Calculated properties

crystal	space group	case	theory	remark	surface energy [J/m2]
Cs2PbSn2Te4(010) surface	C2/m	t_film = 4.4 Å	PET-MAD-S 1.6 (machine-learned potential)	-	0.22
PdAuAl4(101) surface	P4/mmm	t_film = 10.3 Å	DFT (LDA)	doubtful: it includes the strain energy of another functional's geometry	1.26
TaV4Mo5(110) surface	P4/mmm	t_film = 8.7 Å	DFT-PBEsol	-	2.90
TiAl5(010) surface	Cmmm	t_film = 12.5 Å	EAM (force field)	-	0.72
CaZnSn	F-43m	(110) surface, 11.7 Å film	optB88-vdW	doubtful: it includes the strain energy of another functional's geometry	0.88
Pd6CuAl2	Fmmm	(001) surface, 18.2 Å film	HSE03	doubtful: it includes the strain energy of another functional's geometry	1.51
Tl2HgBr4(001) surface	C2/m	t_film = 7.7 Å	DFT-PBEsol	-	0.06
Sc6GeSe2S3	C2/m	(010) surface, 5.6 Å film	PET-OMat-S (machine-learned potential)	-	0.86
Sc3Pt2Ga3(10-10) surface	P-62m	t_film = 12.2 Å	DFT-HSE06	doubtful: it includes the strain energy of another functional's geometry	1.65
Pd2AuAg2In2(110) surface	C2/m	t_film = 11.3 Å	r2SCAN+D3(BJ)-ATM	doubtful: it includes the strain energy of another functional's geometry	1.29
Ta2RuN3(10-10) surface	P-62m	t_film = 4.4 Å	mBEEF	doubtful: it includes the strain energy of another functional's geometry	3.01
GaAl3BAs5(010) surface	Imm2	t_film = 7.7 Å	rMS-RPBEl	doubtful: it includes the strain energy of another functional's geometry	0.61